Simulation summary

Pa3Pt (#132) by r2SCAN meta-GGA -> calculated bandgap energy 0.00 eV
Mg3Ga2P4 (#166) by HSE06 hybrid DFT -> calculated bandgap energy 0.36 eV
Hg2(OH)F3·H2O (P21/m) by HSE06 hybrid DFT -> calculated bandgap energy 3.37 eV
ZnGeTeO6 (P312) by HSE06 hybrid DFT -> calculated bandgap energy 4.06 eV
MnInN2 (I-42d) by r2SCAN meta-GGA -> calculated bandgap energy 0.00 eV
DyPaO4 (#227) by HSE06 hybrid DFT (remark: 4f levels left out) -> calculated bandgap energy 4.37 eV
Cs2Ga2O(BO3)2 (#163) by r2SCAN meta-GGA -> calculated bandgap energy 4.43 eV
ScAlTeS2 (#164) by HSE06+D3 -> calculated bandgap energy 2.61 eV
GeSiSe4 (#4) by DD-RSH-CAM with spin-orbit coupling -> calculated bandgap energy 3.02 eV
Ge2Sb2O9 (#15) by DD-r²SCANH with spin-orbit coupling -> calculated bandgap energy 3.69 eV
GeSe2 (germanium diselenide) (#137) by HSE06+D3 -> calculated bandgap energy 1.15 eV; vs observed: GeSe2 (amorphous, glass): optical gap = 2.24 eV (approximate)
HeTi12Ge4 (P-1), no spin by r2SCAN meta-GGA -> calculated bandgap energy 0.00 eV
B4As3P (#121) by HSE06 hybrid DFT -> calculated bandgap energy 1.83 eV
CsNdTe2 (#166) by r²SCAN+rVV10 (remark: 4f levels left out) -> calculated bandgap energy 1.50 eV
MgNb2O4 (Pnnm) by DD-RSH-CAM with spin-orbit coupling -> calculated bandgap energy 2.32 eV
Hf8W8C16H (P-6m2), no spin by r2SCAN meta-GGA -> calculated bandgap energy 0.00 eV
Ga3BN4 (#9) by HSE06 hybrid DFT -> calculated bandgap energy 3.58 eV
TlCo2PtO6 (#63) by r2SCAN meta-GGA -> calculated bandgap energy 0.00 eV
TlAl2S3 (#164) by r2SCAN meta-GGA -> calculated bandgap energy 0.00 eV
Sc2HfO5 (#2) by HSE06 hybrid DFT -> calculated bandgap energy 5.72 eV
Co10Ni2BP11 (#6) by DFT (PBEsol) -> calculated bandgap energy 0.00 eV
CaLaGaSiN4 (#82) by HSE06 hybrid DFT -> calculated bandgap energy 4.14 eV
LuAcS3 (#62) by HSE06 hybrid DFT -> calculated bandgap energy 1.49 eV
Cu11O12 (#12) by r²SCANh -> calculated bandgap energy 0.34 eV
Cs2Ir5O10 (P21/m) by r2SCAN meta-GGA -> calculated bandgap energy 0.00 eV
MgScInS4 (P4122) by HSE06 hybrid DFT -> calculated bandgap energy 3.13 eV
BaSr2Mg2Cu2P4 (#164) by HSE06 hybrid DFT -> calculated bandgap energy 0.69 eV
LiCaBiMoO6 (#33) by HSEsol -> calculated bandgap energy 4.23 eV
SrSi4O9 (#57) by HSE06 hybrid DFT -> calculated bandgap energy 6.50 eV
Li2PbS2 (#164) by HSE06 hybrid DFT -> calculated bandgap energy 2.43 eV
WTeS (#36) by r²SCAN+rVV10 -> calculated bandgap energy 0.88 eV
LiCuSi2B12 (#160) by r2SCAN meta-GGA -> calculated bandgap energy 1.40 eV